MACE-MPA-0 (machine-learned potential) predicts that a nanosheet of VSeTe (at the lattice parameters of MoSeTe) (remark: without LO-TO splitting) has a maximum zone-center phonon frequency (no LO-TO splitting) of 277 cm-1.
r²SCAN+D3(BJ) gives ordered MoS0.5Se1.5 [#10] ([010]–[001] shear strain: +1.5%) a calculated min. direct gap of 1.385 eV.
HSE06@PBE gives KSn2Br5 [#140] a calculated min. direct gap of 3.301 eV.
r²SCAN+D3(BJ) gives GaB4N3As2 [Cm] a volume of 13.5 A^3/atom.